Simulation summary

Compound	Symmetry	Theory	Result
Mg6GaGe2	No. 71	r²SCAN	width of the hyperbolic frequency range 0.00 eV; average interband contribution to Im(ε) in the 800–2500 nm range 8.8
Y2Ni3Rh	R-3m	r²SCAN	Y-site V_zz 0.82 ×10²¹ V/m²; EFG asymmetry parameter η at the Y site 0.00; Ni-site V_zz -2.88 ×10²¹ V/m²; EFG asymmetry parameter η at the Ni site 0.44; Ni quadrupolar coupling magnitude 11.3 MHz; Ni NQR frequency ν_NQR (highest line) 5.82 MHz
BaSrSiSe4	P21/m	r²SCAN+rVV10	shear elastic modulus 16.2 GPa; modulus of elasticity in tension 41.6 GPa; transverse contraction ratio 0.28; calculated density 4.69 g/cm^3; incompressibility K 30.8 GPa; Ranganathan–Ostoja-Starzewski anisotropy index 0.96
LiCeUSe4	Imma	r²SCAN+rVV10	cell volume per atom 30.0 Å3/atom
HfZrMoPt	No. 216	r²SCAN	D(E_F) with spin-orbit interaction 0.37 per eV per atom
LiBaInBr4	P21/m	r²SCAN+rVV10	DOS-weighted average of E − E_VBM over occupied Br 4p states -2.00 eV
K2Ce(NO3)6	P21/c	r²SCAN	potassium 3p occupation number per atom 6.0; DOS-weighted average of E − E_VBM over occupied K 3p states -10.88 eV; cerium 5d occupation number per atom 1.4; DOS-weighted average of E − E_VBM over occupied Ce 5d states -3.80 eV; cerium 4f occupation number per atom 0.9; DOS-weighted average of E − E_VBM over occupied Ce 4f states -0.67 eV
Nb2S2IBr	No. 44	HSE	computed VBM–CBM gap 0.92 eV
Ba4LaSn3O12	No. 229	r²SCAN	DOS at E_F 0.46 per eV per atom
MgPd14Ga	P4/mmm	r²SCAN	Ga quadrupolar coupling magnitude 4.18 MHz; Ga NQR frequency ν_NQR (highest line) 2.09 MHz
TiFeCo6	No. 123	r²SCAN	formation energy -0.07 eV atom⁻¹
Li5CuO2S	No. 123	r²SCAN shifted to the HSE06 gap	photon energy at which the direct absorption coefficient reaches 1 μm⁻¹ 4.04 eV; computed excess of the optical onset over the energy gap 0.37 eV; photon energy at which the direct absorption coefficient reaches 10 μm⁻¹ 4.50 eV; linear absorption coefficient (direct transitions, 589 nm) 0.00 per μm; ideal solar cell efficiency for a 0.5 μm thick absorber with direct absorption only 0.1 %
PuCu2	No. 74	r²SCAN	shortest Cu–Cu bond length 2.51 angstrom; minimum Pu–Cu interatomic distance 2.93 angstrom
Hf4Nb2Ga3C3	No. 15	r²SCAN	mean Bader atomic volume of hafnium 13.5 Å3; mean Bader atomic volume of niobium 14.0 Å3; mean Bader atomic volume of gallium 21.9 Å3; mean Bader atomic volume of carbon 12.8 Å3
BaPd2In2	I4/mmm	r²SCAN	imaginary part of the interband dielectric function at 0.5 eV 42; imaginary part of the interband dielectric function at 0.75 eV 45; imaginary part of the interband dielectric function at 1 eV 32; imaginary part of the interband dielectric function at 1.25 eV 23; imaginary part of the interband dielectric function at 1.5 eV 20; imaginary part of the interband dielectric function at 2 eV 7.4
AgHBr	No. 69	r²SCAN+rVV10	computed VBM–CBM gap 2.30 eV